Simulation summary

Compound; Space group; Method; Remark; Result
ordered CaAl1.5Ga2.5; P2; PET-OMAD-S (machine-learned potential); without LO-TO splitting; top zone-centre optical mode 372 cm^-1
LiLa2AuO2Se2; P-4m2; PBEsol+D3; -; volume 18.4 Å³/atom